| Crystal | System | Method | Remark | Result |
|---|---|---|---|---|
| wz-AlN alloyed with P at an anion fraction of 8.33% | zero stress, Al48P4N44 supercell, homogeneous polarization switching via the layered hexagonal phase | LDA | not checked against measurements | switching barrier 320.7 meV per formula unit; energy of the reversed state relative to the start, with the dopants left in place 0.0 meV per formula unit; spontaneous polarization (half the charge switched along c) 128.2 μC/cm² |
| wurtzite GaN with Zn on 8.33% of the cation sites and Zr on 8.33% of the cation sites | (0001) film at 0% biaxial strain, one quasi-random Ga40Zn4Zr4N48 cell, lowest unconstrained path found for polarization reversal in 48 formula units | r2SCAN+rVV10 | not checked against measurements | switching barrier 103.4 meV per formula unit |
| polar Pca2₁ phase of Hf0.5Zr0.5O2 with 3.12 cat.% La and F on 1.56% of anion sites | stress-free, one Zr16Hf15LaO63F SQS, homogeneous ferroelectric reversal along the tetragonal-mediated path | GGA-PBEsol | not checked against measurements | switching barrier 53.6 meV per formula unit; energy of the reversed state relative to the start, with the dopants left in place 2.6 meV per formula unit; spontaneous polarization (half the charge switched along c) 51.9 μC/cm² |
| Zn and Zr co-doped wurtzite AlN (8.33% and 8.33% of cation sites, respectively) | (0001) thin film, -2% epitaxial strain, one Al40Zn4Zr4N48 SQS supercell, lowest unconstrained path found for ferroelectric switching of 48 f.u. | LDA | not checked against measurements | switching barrier 94.6 meV per formula unit |